With r2SCAN+D3(BJ), we obtain for a two-dimensional structure of MoVS4 (Cm) (thickness of 2 layers) a D(E) averaged from about 0.2 eV below to about 0.2 eV above E_F of 0.474 states/eV per atom.
Calculations on Ba3IrO6 (C2/m) with DFT (PBEsol) (remark: not the ground state) yield a D(E) averaged from about 0.2 eV below to about 0.2 eV above E_F of 0.330 states/eV per atom, a DOS spin polarization near E_F of 73.76 % and a maximum atom-resolved spin moment of 1.255 Bohr magnetons.
With HSE06 hybrid DFT, we obtain for Sr6Rh2Ag(11-20) (P-31m) (film thickness 11.0 Å) a D(E) averaged from about 0.2 eV below to about 0.2 eV above E_F of 0.630 states/eV per atom.
With HSE06 hybrid DFT, we obtain for the (100) surface of IrSi (iridium monosilicide) (P2_1/c) (film thickness 12.6 Å) a D(E) averaged from about 0.2 eV below to about 0.2 eV above E_F of 0.229 states/eV per atom.